Calculated properties

compound; symmetry; method; result
Ca2ZnSb2; C2/m; r2SCAN; "ρ 4.715 g/cm3; mean NN distance 2.870 Å; lattice constant a 12.28 Å; length of lattice vector b 4.379 Å; c 11.82 Å; β (conventional cell) 120.4 °"
tetragonal Zr2FeIr2CoGa2; P-4m2; PBEsol; "ρ 11.66 g/cm3; mean NN distance 2.667 Å; lattice constant a 4.349 Å; c 6.182 Å; mean distance between the zirconium site and the 8 closest atoms 2.668 Å"
orthorhombic Co5PdGe3 (cobalt palladium germanide); Amm2; PBEsol; "ρ 9.333 g/cm3; mean NN distance 2.315 Å; lattice constant a 3.556 Å; length of lattice vector b 10.46 Å; c 5.919 Å; average Co-site bond length (first coordination sphere) 2.520 Å"
hexagonal intermetallic NiCu6In; P-6m2; r2SCAN; "ρ 9.200 g/cm3; mean NN distance 2.546 Å; lattice constant a 5.226 Å; c 4.235 Å; mean distance between the nickel site and the 12 closest atoms 2.601 Å"